Within CHGNet 0.3.0 (machine-learned potential), Pt2Pd2GeSi3 in Pm (-2.4% uniaxial strain along [100]) is found to have a strain energy of 1.280 meV/atom and a σ (uniaxial, tension positive) of -1.400 GPa.
NiPtGe2 in Pmc21 (+2.4% biaxial strain in the (001) plane) was studied in PBEsol (remark: doubtful), where its strain energy equals 9.336 meV/atom.
Within Stillinger-Weber (force field), Zn3Cd3S5Se in Cm (-0.5% biaxial strain in the (001) plane) is found to have a strain energy of 0.491 meV/atom and an average in-plane stress (σ_xx + σ_yy)/2 (tensile > 0) of -0.692 GPa.
Within SevenNet-0 (machine-learned potential), ordered Sn0.125Si0.875C in Pm (+1.5% shear strain between [010] and [100]) is found to have a strain energy of 0.847 meV/atom and a τ_shear of 1.612 GPa.